Computed values

K2NaIrH6 (space group Fm-3m), +1.6% biaxial strain in the (110) plane
functional: OFR2
energy relative to the unstrained cell: 1.417 meV/atom
mean in-plane stress, positive in tension: 1.223 GPa

Co-Au-Cu-Sn compound CoAu₂CuSn₂ (space group Immm), [100] axis strained by +1.5%, remaining dimensions unchanged
functional: hybrid DFT (HSE06)
remark: not the ground state; doubtful
energy relative to the unstrained cell: 1.720 meV/atom
uniaxial stress, positive in tension: 1.833 GPa

ordered Hf₀.₅Ti₀.₅Au (space group P4mm), under biaxial strain of -2.25% in the (001) plane
functional: PET-MAD-S 1.6 (machine-learned potential)
energy relative to the unstrained cell: 9.433 meV/atom
mean in-plane stress, positive in tension: -3.651 GPa

Al₅PBi₂Sb₂ (space group R3m), under biaxial strain of -0.8% in the (0001) plane
functional: PET-OMat-S (machine-learned potential)
energy relative to the unstrained cell: 1.199 meV/atom
mean in-plane stress, positive in tension: -0.840 GPa

KIF₂ (space group P6₃/mmc), under biaxial strain of -3% in the (101̄0) plane
functional: LDA+SOC
energy relative to the unstrained cell: 4.944 meV/atom
mean in-plane stress, positive in tension: -1.165 GPa

zinc chromium fluoride ZnCrF₆ (space group R3̄), [0001] axis strained uniaxially by +2.4%
functional: MACE-MPA-0 (machine-learned potential)
energy relative to the unstrained cell: 1.503 meV/atom
uniaxial stress, positive in tension: 1.567 GPa

LiAg₂SbS₄ (space group I4̄), [110] axis strained uniaxially by -1%
functional: DFT (PBEsol)
energy relative to the unstrained cell: 0.328 meV/atom
uniaxial stress, positive in tension: -0.466 GPa

chalcopyrite CuAlTe₂, under biaxial strain of +1.5% in the (100) plane
functional: MACE-MPA-0+D3(BJ) (machine-learned potential)
energy relative to the unstrained cell: 2.371 meV/atom
mean in-plane stress, positive in tension: 0.920 GPa